| Formula | Symmetry | System | Theory | Remark | Result |
|---|---|---|---|---|---|
| NH₂/NH-terminated β-Si₃N₄(0001) with 6.0 NH₂ nm⁻² and 6.0 NH nm⁻² | - | surface N atom (bonded to 2 H and Si, and to Hf of the adsorbate; 0.2 Å above the adsorbate-free surface's top heavy atom) beside the adsorbed product of the step N-H* + Hf(NEt2)4 → N-Hf(NEt2)3* + HNEt2, surface coverage 0.67 nm⁻² | HSE06 ΔSCF on r2SCAN+rVV10 geometries | its lab check passed, but had no case like this; the product may have lower forms | core-level N 1s binding energy (from the vacuum level of the adsorbate-free surface, calibrated to one measured line) 402.54 eV; core-level N 1s binding-energy shift (relative to the substrate's own line) 2.10 eV |
| single H atom on freestanding graphene with a pore formed by removing one C₆ ring and replacing the 6 edge atoms with N | - | at its landing spot on the sheet | r2SCAN+rVV10 | - | distance from the sheet's mid-plane 0.00 Å; Bader charge of H 0.55 e; magnetic moment in the PAW sphere of H 0.00 μB; shortest distance from the guest H to the sheet's N 1.02 Å; largest displacement of an atom of the sheet 0.06 Å |
| a 3-atom Ir cluster on bare RuO2(110) | - | lowest form found, unreacted with the surface | DFT (PBEsol) | the same calculation in r2SCAN+rVV10 missed its lab check; includes a change of the slab's own moment; rests on an intact structure that is metastable against reacting with the surface; the slab's magnetism may be an artefact | energy to detach one atom as an isolated adatom 1.73 eV |
| Ni(PF₃)₄* on Al/Ni-terminated NiAl(110) precovered with 12.2 Al*/nm² | - | surface cell area 1.64 nm² | r2SCAN+rVV10//rev-vdW-DF2 | the same calculation in rev-vdW-DF2 missed its lab check on clean surfaces | adsorption energy (negative if bound) -0.52 eV; change in adsorption energy from the clean surface (positive if weaker) 0.00 eV |
| Ni–Hf pair (neutral atoms, isolated) | - | lowest potential curve found, separated-atom asymptote set to zero | scalar-relativistic LDA | not checked against measurements; lacks spin-orbit coupling, which matters here | interaction energy (1 Å apart) 126.4 eV; interaction energy (1.1 Å apart) 73.54 eV; interaction energy (1.2 Å apart) 41.90 eV; interaction energy (1.3 Å apart) 22.87 eV; interaction energy (1.4 Å apart) 11.38 eV; interaction energy (1.5 Å apart) 4.522 eV |
| gas-phase reaction AlH2(NEtMe) → AlH2(NHMe) + C2H4 | - | - | PBE0-D3(BJ) | not checked against measurements | reaction enthalpy at 298 K 89.5 kJ/mol; reaction entropy at 298 K and 1 bar 157 J/(mol K) |
| diamond cubic silicon | - | defect pair of arsenic on a lattice site and interstitial nitrogen, charge +1, spin 1/2, about C1 symmetry, nucleus: Si with 4 Si at 2.33 to 2.36 Å, 3.72 Å from the atom with the most spin, the higher in isotropic coupling's size of 2 such | PBEsol on HSE06 geometries | this charge is never the stable one; the isotropic part lacks core polarization | isotropic ²⁹Si hyperfine coupling a -17.4 MHz; axial ²⁹Si hyperfine coupling b (A∥ = a + 2b) -3.22 MHz |
| amorphous InGaZnO₄ quenched at 270 K/ps | - | O atom (bonded to 1 Ga and 2 Zn; to 1 In, 1 Ga and 2 Zn without the defect; 2.46 Å from the defect) at an O vacancy (charge +2; the missing O was bonded to 1 Ga and 2 Zn; nearest metals Zn at 2.2 Å, Zn at 2.4 Å, Ga at 2.5 Å, Ga at 2.7 Å and Ga at 2.7 Å) | LAK on r2SCAN geometries | such values missed their lab check; a learned potential made the glass; includes a lasting rearrangement of the glass | quadrupole coupling C_Q of ¹⁷O 5.03 MHz |
| hexagonal Al₃Y | P6₃/mmc, #194 | stoichiometric compound | r2SCAN + transition-state theory with r2SCAN vibrations | this method missed its lab check on diffusion in compounds; a lower path may exist | Arrhenius activation energy at 300 °C of the net-transport (not tracer) diffusivity of Al (in the basal plane) 3.48 eV; log10 of the net-transport (not tracer) diffusivity of Al in cm²/s at 100 °C (in the basal plane) -46.0; log10 of the net-transport (not tracer) diffusivity of Al in cm²/s at 300 °C (in the basal plane) -29.6; log10 of the net-transport (not tracer) diffusivity of Al in cm²/s at 400 °C (in the basal plane) -25.1; prefactor of the net-transport (not tracer) diffusivity of Al (in the basal plane) 10 cm²/s; activation volume of the net-transport (not tracer) diffusivity of Al (in the basal plane) 0.48 atomic volumes |
| thermal ALD of Rh on Rh(111) from RhCl3, then Si2H6 | - | doses: 10 Pa for 2 s then 100 Pa for 10 s, with 5 s purges | a mean-field microkinetic model on RPBE//rev-vdW-DF2 (worse than guessing on published processes) | this model missed its lab check; some by-products' volatility is assumed; self-limited growth | net Rh growth per cycle (200 °C) 14 atoms/nm² |
| isolated Ru adatom on clean m-HfO₂(1̄11) | - | not reacted with the substrate | rev-vdW-DF2 | the same calculation in r2SCAN+rVV10 missed its lab check; rests on an intact structure that is metastable against reacting with the surface | binding energy against the free atom (positive if bound) 2.95 eV |
| L12 Pt3Ga | Pm-3m | r2SCAN structure | DFT (PBEsol) | the lattice has imaginary phonons at 295 K in one or more functionals | product ρλ of resistivity and mean free path (constant mean free path) 11.7 ×10⁻¹⁶ Ω m² |